Calculated properties

| Crystal | Space group | System | Method | Remark | Result | experimental value |
|---|---|---|---|---|---|---|
| SiO2 | I-42d | - | DFT (LDA) | - | mean electronic dielectric constant ε∞ 2.237; long-wavelength refractive index n∞ averaged over polarisation directions 1.496; double refraction (ne − no) 0.004 | SiO2 (quartz (amethyst), P3121): size of the birefringence 0.009 (single crystal); SiO2 (quartz, P3121): refractive index 1.544 (at 589 nm, birefringent); SiO2 (α-quartz, P3121): electronic permittivity 2.4 |
| ScSeF | P6₃/mmc | - | DFT (PBEsol) | doubtful | mean electronic dielectric constant ε∞ 10.32; lattice thermal conductivity at 300 K, averaged over x, y and z 2.669 W/m-K; lattice thermal conductivity κ⊥ (normal to c) at 300 K 2.550 W/m-K; phonon thermal conductivity along the c-axis at 300 K 2.905 W/m-K; average lattice thermal conductivity of the isotopically pure crystal at 300 K 2.698 W/m-K; long-wavelength refractive index n∞ averaged over polarisation directions 3.213 | - |
| CaGaAlSe₂S₂ | P2₁ | ε_biax = +1.6% in the (010) plane | DFT (PBEsol) | doubtful | mean electronic dielectric constant ε∞ 5.651; long-wavelength refractive index n∞ averaged over polarisation directions 2.377 | - |
| Al₅Sb₃Se₃ | Pmm2 | - | HLE16 | - | mean electronic dielectric constant ε∞ 6.823; long-wavelength refractive index n∞ averaged over polarisation directions 2.612 | - |
| Ag₂SnF₆ | P-31m | - | DFT (PBEsol) | doubtful | mean electronic dielectric constant ε∞ 3.073; long-wavelength refractive index n∞ averaged over polarisation directions 1.753 | - |
| RbKAu₂Se₂ | Amm2 | - | r2SCAN+D3(BJ)-ATM | - | mean electronic dielectric constant ε∞ 4.484; long-wavelength refractive index n∞ averaged over polarisation directions 2.118 | - |
| Ca₂AlTaO₆ | R-3 | - | r2SCAN+D3(BJ)-ATM | - | mean electronic dielectric constant ε∞ 4.004; long-wavelength refractive index n∞ averaged over polarisation directions 2.001; double refraction (ne − no) -0.031 | - |
| NaLaTe₂ | R-3m | - | DFT (r2SCAN) | - | mean electronic dielectric constant ε∞ 6.291; long-wavelength refractive index n∞ averaged over polarisation directions 2.508 | - |
| MgScNO | P4/mmm | - | PBEsol+D3(BJ)-ATM | doubtful | mean electronic dielectric constant ε∞ 7.800; long-wavelength refractive index n∞ averaged over polarisation directions 2.793 | - |
| MgCN2 | P63/mmc | - | DFT (LDA) | - | mean electronic dielectric constant ε∞ 3.362; long-wavelength refractive index n∞ averaged over polarisation directions 1.834; double refraction (ne − no) 0.542 | - |
| Cs₂SnCl₄IBr | I4mm | - | PBEsol+D3(BJ)-ATM | doubtful | mean electronic dielectric constant ε∞ 3.727; long-wavelength refractive index n∞ averaged over polarisation directions 1.931 | - |
| RbIrSe₂ | R3m | - | DFT (PBEsol) | doubtful | mean electronic dielectric constant ε∞ 10.54; long-wavelength refractive index n∞ averaged over polarisation directions 3.246 | - |
| Ba4RhAsCl2 | P2/m | - | DFT (r2SCAN) | - | mean electronic dielectric constant ε∞ 6.360; long-wavelength refractive index n∞ averaged over polarisation directions 2.522 | - |
| AgCd₂AlTe₄ | I-42m | under 6 GPa | r2SCAN+D3(BJ)-ATM | - | mean electronic dielectric constant ε∞ 7.525; long-wavelength refractive index n∞ averaged over polarisation directions 2.743 | - |
| BeZn₂STe₂ | Imm2 | - | DFT (PBEsol) | doubtful | mean electronic dielectric constant ε∞ 7.877; long-wavelength refractive index n∞ averaged over polarisation directions 2.807 | - |
| zinc-blende GaN | F-43m | - | DFT (r2SCAN) | - | mean electronic dielectric constant ε∞ 5.505; long-wavelength refractive index n∞ averaged over polarisation directions 2.346; double refraction (ne − no) 0.000 | electronic permittivity 5.35 (zinc blende, single crystal, 300 K), refractive index 2.25 (zincblende, at 1550 nm) |